- HfTiS2Se2, Zr substituting for Hf in a sheet, 1 in 6: HSE computed largest gap near E_F 0.881 eV, computed energy of the lowest unoccupied state relative to the highest occupied state 0.881 eV
- LiFeO₃ (space group P1), Ru on the Fe site (RuFe) (site 2 of 2), 1 out of 6: HSE (remark: not the ground state; doubtful) computed largest gap near E_F 1.340 eV
- β-Ge₃N₄, Ni on the Ge site (NiGe), 16.7% Ni doping: B3PW91 (remark: doubtful) computed largest gap near E_F 0.219 eV
- UI₂O₈ (space group P2₁/c), Cl on the O site (ClO) (site 2 of 4), 1 out of 32: GGA-PBEsol computed largest gap near E_F 2.153 eV, computed energy of the lowest unoccupied state relative to the highest occupied state 0.000 eV
- SrZrGeO5 (space group C2/c), Ta substituting for Zr, 1 in 4: HSE computed largest gap near E_F 5.191 eV, computed energy of the lowest unoccupied state relative to the highest occupied state 0.000 eV
- monoclinic HfO₂ (space group P2₁/c), Sn on the Hf site (SnHf), 1 out of 8: HSE computed largest gap near E_F 5.344 eV, computed energy of the lowest unoccupied state relative to the highest occupied state 5.344 eV [experiment: undoped HfO2 (monoclinic, P21/c): band gap 6.0 eV (approximate)]
- GeGa₄Se₇ (space group Pc), neutral Se vacancy (VSe) (site 6 of 7), supercell size: 48 atoms: GGA-PBEsol computed largest gap near E_F 1.224 eV, computed energy of the lowest unoccupied state relative to the highest occupied state 1.224 eV
- pyrochlore Ca₂Nb₂O₇, Sb on the Nb site (SbNb), 1 out of 8: HSE computed largest gap near E_F 3.039 eV, computed energy of the lowest unoccupied state relative to the highest occupied state 3.039 eV [experiment: undoped Ca2Nb2O7 (phase not stated): band gap 4.3 eV (powder)]